{"formula": "HfSc3C2Sb2(11-20) slab", "sg": "P3m1", "case": "6.7 Å film", "xc": "r2SCAN", "mean nearest-neighbour (NN) spacing [Å]": 2.329, "film thickness (nucleus to nucleus) [Å]": 5.790, "shortest interatomic distance [Å]": 2.118}